Calculated properties

bare (111)-oriented copper surface, surface Cu atom (bonded to 9 Cu, and to La of the adsorbate; level with the adsorbate-free surface's top heavy atom; one of 4 alike) beside reacted LaCp3 (split into C10H10La (on Cu) and C5H5 (on Cu)), 1.14 nm⁻² coverage / r2SCAN on r2SCAN+rVV10 geometries (remark: other products may be lower) / ground-state QTAIM charge of Cu -0.06 e / Bader charge of Cu with the core hole (hole charge included) 0.42 e / max–min spread in initial-state Cu 2p3/2 chemical shifts among like atoms 0.38 eV